Calculated properties

LaF3(0001) facet, ligand transfer F* + TiBr4 → Br* + TiFBr3, which hands Br to a top La atom (originally bonded to 9 F), 1.33 nm^2 surface supercell; r2SCAN+rVV10 (remark: other bonds change too; the saddle may be that of another motion); Bader charge of the reacting La atom at the transition state 2.36 e; Bader charge of the reacting F atom at the transition state -0.75 e; Bader charge of the reacting Ti atom at the transition state 2.10 e; Bader charge of the reacting Br atom at the transition state -0.59 e